First-principles data

With r2SCAN meta-GGA, we obtain for tetragonal SrCo<sub>4</sub>Ga<sub>8</sub> (I4/mmm) a principal component of the electric field gradient at the strontium site of 4.72 ×10²¹ V/m², a η<sub>Q</sub>(Sr) of 0.00, a magnitude of e²qQ/h at the Sr site of 34.8 MHz, a highest-frequency Sr NQR line of 5.81 MHz, a principal component of the electric field gradient at the cobalt site of 1.77 ×10²¹ V/m² and a η<sub>Q</sub>(Co) of 0.51. Calculations on CsNaCeF6 (P-31c) with r2SCAN with spin–orbit coupling yield a r²SCAN bandgap including SOC of 3.40 eV. Calculations on triclinic SnVO(PO<sub>4</sub>) (P-1) with r2SCAN+U yield a number of 5s electrons per tin atom in filled states of 1.7, a barycentre of the filled part of the Sn 5s band referenced to the valence band edge E<sub>v</sub> of -4.58 eV, a number of 5p electrons per tin atom in filled states of 1.1, a barycentre of the filled part of the Sn 5p band referenced to the valence band edge E<sub>v</sub> of -4.67 eV, a number of 3d electrons per vanadium atom in filled states of 3.1 and a barycentre of the filled part of the V 3d band referenced to the valence band edge E<sub>v</sub> of -2.69 eV. With r2SCAN meta-GGA, we obtain for TiMoN2 (P4/mmm) a DOS at the Fermi level of 0.47 per eV per atom.